{"formula": "LuCu2 intermetallic", "sg": "Imma, #74", "case": "(011) surface orientation, [100] transport direction, no grain boundaries, purely diffuse surface scattering", "xc": "r²SCAN + a Boltzmann size-effect model", "remark": "not checked against measurements; its bulk resistivity comes from a calculation that missed its lab check", "line resistivity at 295 K (5 nm CD, aspect ratio 1) [uOhm cm]": 22.9, "line resistivity at 295 K (10 nm CD, aspect ratio 1) [uOhm cm]": 17.7, "line resistivity at 295 K (20 nm CD, aspect ratio 1) [uOhm cm]": 15.2}
{"formula": "third transition state in the aqueous cleavage of the Hf-O bond of Hf(OH)3-OY(OH)2(H2O) (a cluster model of doped or mixed HfO2) by H2O2 (keeping its O-O bond)", "case": "3 further explicit waters, etchant at 1 mol/L, a path on which the metal first binds the new group; at this point: Hf-O breaks", "xc": "ωB97M-V/SMD//B3LYP-D4", "Hf-O WBO (bond to leaving group)": 0.06, "charge of the central Hf in Knizia's intrinsic atomic orbital scheme [e]": 1.70, "IAO partial charge of the leaving oxygen atom [e]": -0.85}
{"formula": "Rh", "sg": "Fm-3m", "case": "Al-N pair (Al on Rh's site and interstitial N), 108-site supercell, 4.27 Å apart, sharing 1 host neighbour, N beside 6 Rh", "xc": "RPBE on rescaled r²SCAN geometries", "remark": "not checked against measurements", "E_bind (> 0 attractive, < 0 repulsive) [eV]": 0.055}
{"formula": "reaction Cu(hfac)(cod)* → Cu(hfac)* + cod* on Al-terminated θ-CuAl2(001) precovered with 1.6 CH3CH(CH2)CH3 per nm²", "case": "1.83 nm² cell, cod: 1,5-cyclooctadiene, hfac: hexafluoroacetylacetonate", "xc": "rev-vdW-DF2", "remark": "this method missed its lab check on clean surfaces' barriers; the surface itself rearranges; an adsorbed state may be short-lived; it may split as it lands; the layer has a lower arrangement that the search missed; the saddle has no imaginary mode on a rigid slab; the layer rearranges into a lower form than its reference; further bonds break past the saddle", "reaction barrier measured from the adsorbed reactant [eV]": 1.12}